Within PBE+D3(BJ), Cl substituting for S (next to 2 Pt and 1 Sn) in Sn2PtS2Se4 (space group Cm) (1 in 6) is found to have an a-axis lattice constant of 12.99 Å, a lattice constant b of 3.783 Å, a c-axis length of 8.505 Å, a ⟨d$_{NN}$⟩ (dopant site, 3-fold coordination) of 2.675 Å and a relative variation of the volume per atom of -0.113 %.